First-principles data

According to r2SCAN meta-GGA, Ag3AuTa6 [Amm2, #38] has a volume of 17.5 Å³/atom. At the PET-OMAD-S (machine-learned potential) level, Ag8Pt [I4/mmm, #139] (remark: without LO-TO splitting) shows a highest zone-center phonon of 166 cm-1. According to WC, the (110) surface of MnRhPtAl [F-43m] (4.3 Å film) (remark: doubtful: it includes the strain energy of another functional's geometry) has a surface energy of 1.83 J/m2. According to MS2, damiaoite (In2Pt) has a density of states within about 0.4 eV of the Fermi level of 0.380 states/eV per atom.